First-principles data

Compound  System  Method  Remark  Result
structurally rearranged model of a-Si₃N₄ with F and NH species  one impact of a neutral 5 eV H atom, incident along the normal, aimed at a point 0.1 Å from the highest Si atom, on a line that passes 0.69 Å from F 0.6 Å above the top and 0.10 Å from Si 0.8 Å below the top, slab at 0 K  r²SCAN molecular dynamics  the total energy wasn't well conserved; one trajectory, not a mean; a learned potential made the glass  kinetic energy of the remaining atoms at the end of the simulation (116 fs) 0.69 eV; ΔPE at the last time step (116 fs) 0.70 eV; final energy loss to the surrounding solid through damping after 116 fs 0.12 eV
bare (110) face of Mo  one impact of a neutral 25 eV Cl atom, incident along the normal, aimed at a point 0.1 Å from the highest Mo atom, on a line that passes 0.10 Å from Mo at the top and 1.47 Å from Mo 2.1 Å below the top, slab at 0 K  r²SCAN molecular dynamics  one trajectory, not a mean  kinetic energy of the remaining atoms at the end of the simulation (376 fs) 5.14 eV; ΔPE at the last time step (376 fs) 8.52 eV; final energy loss to the surrounding solid through damping after 376 fs 6.62 eV
pristine (-111) facet of m-HfO₂  one impact of a neutral 25 eV Br atom, incident along the normal, aimed at a point 0.1 Å from the highest Hf atom, on a line that passes 1.69 Å from O at the top and 0.10 Å from Hf 0.9 Å below the top, slab at 0 K  r²SCAN molecular dynamics  the total energy wasn't well conserved; one trajectory, not a mean  kinetic energy of the remaining atoms at the end of the simulation (554 fs) 5.83 eV; ΔPE at the last time step (554 fs) 7.34 eV; final energy loss to the surrounding solid through damping after 554 fs 9.14 eV
bare (111) face of Cu  one impact of a neutral 50 eV Ar atom, incident at 30° from the normal, on a line that passes 0.44 Å from Cu at the top and 1.77 Å from Cu at the top, slab at 0 K  r²SCAN molecular dynamics  one trajectory, not a mean  kinetic energy of the remaining atoms at the end of the simulation (214 fs) 9.38 eV; ΔPE at the last time step (214 fs) 13.22 eV; final energy loss to the surrounding solid through damping after 214 fs 13.50 eV